Computed values

Crystal  Space group  Functional  Remark  Formation energy referenced to the Pm-3n phases of Ta3Sb and Ta3Au [meV/atom]
Ta6AuSb (tantalum gold antimonide)  Pm-3  AM05  doubtful: the cell and its end members may not have kept one structure  42.84